HISS+SOC gives RuWNiCuAl4 (Fmm2) (remark: doubtful: it includes the strain energy of another functional's geometry) a mixing enthalpy with respect to Pmmm Ru2NiCuAl4 and Pmmm W2NiCuAl4 of 43.30 meV per atom.

PET-OMat-S (machine-learned potential) predicts that Ru3WNi2Cu2Al8 (Fmmm) (remark: doubtful: the cell and its end members may not have kept one structure) has a mixing enthalpy with respect to Pmmm Ru2NiCuAl4 and Pmmm W2NiCuAl4 of 67.51 meV per atom.

r²SCAN predicts that RuW3Ni2Cu2Al8 (Fmmm) (remark: doubtful: the cell and its end members may not have kept one structure) has a mixing enthalpy with respect to Pmmm Ru2NiCuAl4 and Pmmm W2NiCuAl4 of 56.91 meV per atom.